Computed values

According to HSEsol, the ordered AlP0.25As0.5Sb0.25(11-20) surface (R3m) (8.1 Å film) has a calculated direct band gap of 1.837 eV.
According to DFT (PBE), the antifluorite PbMg2(111) surface (8.0 Å film) has an average nearest-neighbour interatomic distance of 2.922 Å, a z_max − z_min of the slab's atomic positions of 5.235 Å and a smallest interatomic separation of 2.859 Å.
At the DFT (PBEsol) level, the ordered Mg0.5Cd0.5Se(11-20) surface (P3m1) (8.6 Å film) shows a calculated direct band gap of 2.174 eV.
At the DFT (r2SCAN) level, the NiAs-type SnPt(10-10) surface (7.1 Å film) shows a surface energy of 1.02 J/m2.